First-principles data

HSE06 run on zircon (ZrSiO4), complex of an O monovacancy and O-site N, Q = +2, S = 1/2, point group ~Cs finished: total nitrogen spin population = 0.87 electrons, total oxygen spin population = 0.13 electrons, total silicon spin population = 0.01 electrons, total zirconium spin population = -0.02 electrons